Simulation summary

crystal  space group  system  method  result
SrYAgSe3 (strontium yttrium silver selenide)  Cmcm  -  PBEsol  formation energy -1.5 eV/atom
ScHf2N  Cmmm  on the lattice of ScTi2N  HSE06  density of states N(E) averaged over approximately E_F ± 0.2 eV 0.602 states/eV per atom; ⟨v_F⟩ 4.506 10⁵ m/s